Formula	Space group	Theory	Remark	Formation energy referenced to the Pm-3n phases of Ti3Si and Cr3Si [meV per atom]
TiCr5Si2	No. 115	r²SCAN	doubtful	-1.058